{"compound": "monoclinic Ag3ZnGaAl", "space_group": "P21/m", "method": "r2SCAN", "resistivity times mean free path along worst axis [×10⁻¹⁶ Ω m²]": 16.5}
{"compound": "CsFeBP3O11", "space_group": "Pnma", "method": "r²SCAN+U", "bulk modulus [GPa]": 90}
{"compound": "orthorhombic Ag5BiTe4", "space_group": "Pmmn", "method": "r²SCAN+rVV10 shifted to the HSE06 gap", "refractive index at long wavelengths": 4.12, "electronic permittivity": 17.0, "refractive index at 589 nm": 4.72, "birefringence at long wavelengths": 0.967, "birefringence at 589 nm": 0.660, "onset of direct absorption at 1 per μm [eV]": 0.68}
{"compound": "monoclinic KTlWS4", "space_group": "P21/m", "method": "r²SCAN+rVV10", "field gradient Vzz (K) [×10²¹ V/m²]": -1.44, "field gradient's asymmetry (K)": 0.59, "quadrupole coupling size (K) [MHz]": 2.10, "highest NQR line (K) [MHz]": 1.11, "field gradient Vzz (Tl) [×10²¹ V/m²]": 0.87, "field gradient's asymmetry (Tl)": 0.87}
{"compound": "monoclinic PrSc3S6", "space_group": "P21/m", "method": "r2SCAN", "nearest neighbours (Sc–S) [Å]": 2.51, "nearest neighbours (Pr–S) [Å]": 2.89}
{"compound": "C7H8AuBrN2", "space_group": "P-1", "method": "r²SCAN+rVV10", "calculated least direct gap [eV]": 3.52, "calculated band gap with spin-orbit coupling [eV]": 3.30}
{"compound": "NaCl-type ThSb", "method": "r²SCAN+rVV10", "interband ε2 (3 eV)": 13, "interband ε2 (5 eV)": 6.6}
{"compound": "La2RhPd", "space_group": "P21/m", "method": "r2SCAN", "states at the Fermi level [per eV per atom]": 0.60}
{"compound": "monoclinic Ca(OH)Br", "space_group": "C2/m", "method": "r²SCAN+rVV10", "nearest neighbours (O–H) [Å]": 0.96, "nearest neighbours (Ca–O) [Å]": 2.30, "nearest neighbours (H–Br) [Å]": 2.74}
{"compound": "triclinic US4Cl", "space_group": "P-1", "method": "r²SCAN+rVV10", "mean Bader charge (U) [e]": 2.11, "mean Bader charge (S) [e]": -0.37, "mean Bader charge (Cl) [e]": -0.62}
{"compound": "Rh2CuZn", "space_group": "P4/mmm", "method": "r2SCAN", "nearest neighbours (Rh–Cu) [Å]": 2.57, "nearest neighbours (Rh–Zn) [Å]": 2.57}
{"compound": "cubic AmPd2", "space_group": "Fd-3m", "method": "r2SCAN", "states at Fermi level with spin-orbit coupling [per eV per atom]": 1.48}
{"compound": "tetragonal Mn2Fe", "space_group": "I4/mmm", "method": "r2SCAN", "mean Bader basin volume (Mn) [Å³]": 13.5, "mean Bader basin volume (Fe) [Å³]": 13.9}
{"compound": "monoclinic SrPmAgTe3", "space_group": "P21/m", "method": "r²SCAN+rVV10", "electrons per atom (filled shells, Ag 4d)": 9.9, "band centre from the valence band top (filled shells, Ag 4d) [eV]": -4.19, "electrons per atom (filled shells, Pm 5d)": 2.0, "electrons per atom (filled shells, Te 5s)": 1.8, "band centre from the valence band top (filled shells, Te 5s) [eV]": -10.68, "electrons per atom (filled shells, Te 5p)": 4.9}
{"compound": "tetragonal Cs2WSCl5", "space_group": "I4mm", "method": "r²SCAN+U+rVV10", "electron mass (in the ab plane) [m_e]": 6.0, "electron mass (along c) [m_e]": 2.8}
{"compound": "NaPu3Cl8", "space_group": "R-3m", "method": "r²SCAN+rVV10", "energy of formation [eV per atom]": -2.40}